DFT results

According to DFT (r2SCAN), a Ga atom (bonded to 5 O; 3.65 Å from the defect) at an O vacancy with one H 2.2 Å away (charge -1; as H on metal; the missing O was bonded to 1 Ga and 3 Zn; the metals nearest to the vacant site are Ga at 1.5 Å, Zn at 1.7 Å, Zn at 1.8 Å, Zn at 2.0 Å and Ga at 3.3 Å) in amorphous Ga-Zn oxide (Ga:Zn = 1:1) (remark: not checked against measurements; a learned potential made the glass; metals trap two of the electrons; without the cell's charged background, about 0.2 eV higher per unit of positive charge; with the core hole its sign may differ) has an initial-state Ga 1s binding-energy shift (relative to its element's mean in the defect-free film) of 0.10 eV and an initial-state Ga 1s binding-energy shift (relative to the same atom without the defect) of 0.00 eV.
According to DFT (r2SCAN), a Ga atom (bonded to 4 O; 3.89 Å from the defect) at interstitial H (charge -1; as a hydroxyl; nearest metals Zn at 2.4 Å, Ga at 2.4 Å, Ga at 2.4 Å, Ga at 2.5 Å and Ga at 2.7 Å) in amorphous phase of In-Ga-Zn-O with 1:4:1 cation stoichiometry (remark: not checked against measurements; a learned potential made the glass; metals trap two of the electrons, and in HSE06 such forms are almost never as stable as charge +1; includes a lasting rearrangement of the glass; without the cell's charged background, about 0.2 eV higher per unit of positive charge; with the core hole its sign may differ) has an initial-state Ga 1s binding-energy shift (relative to its element's mean in the defect-free film) of 0.10 eV and an initial-state Ga 1s binding-energy shift (relative to the same atom without the defect) of -0.10 eV.